Mn-Fe-Co-Ni compound MnFe$_2$CoNi$_2$ in P2/m, (001) facet, 18.3 Å film | PBE | density of electronic states g(E) within roughly 0.2 eV on either side of the Fermi level: 0.679 states/eV per atom | spin polarization ratio near the Fermi energy: -39.22 % | maximum site-projected spin moment: 3.219 Bohr magnetons
ZrNbN$_2$ (zirconium niobium nitride) in P$\bar{6}$m2, (11$\bar{2}$0) facet, 9.2 Å film | optB88-vdW | density of electronic states g(E) within roughly 0.2 eV on either side of the Fermi level: 0.564 states/eV per atom
TiMoSi$_2$ (titanium molybdenum silicide) in P2$_1$/m, (010) facet, 9.9 Å film | PBEsol | density of electronic states g(E) within roughly 0.2 eV on either side of the Fermi level: 0.670 states/eV per atom
B20 MnSi in P213, (001) surface, 6.7 Å film | PBE | density of electronic states g(E) within roughly 0.2 eV on either side of the Fermi level: 0.578 states/eV per atom | spin polarization ratio near the Fermi energy: -40.07 % | maximum site-projected spin moment: 2.711 Bohr magnetons
(001) orthorhombic W$_2$C surface, 10.4 Å film | PBEsol | density of electronic states g(E) within roughly 0.2 eV on either side of the Fermi level: 0.641 states/eV per atom
Zr-Ga compound ZrGa$_3$ in I4/mmm, (100) facet, 7.7 Å film | vdW-DF-cx | density of electronic states g(E) within roughly 0.2 eV on either side of the Fermi level: 0.663 states/eV per atom
(001) rock salt VC surface in Fm$\bar{3}$m, 10.3 Å film | PBEsol | density of electronic states g(E) within roughly 0.2 eV on either side of the Fermi level: 0.549 states/eV per atom
V-Sn compound VSn$_2$ in Fddd, (010) facet, 9.5 Å film | PBE | density of electronic states g(E) within roughly 0.2 eV on either side of the Fermi level: 0.798 states/eV per atom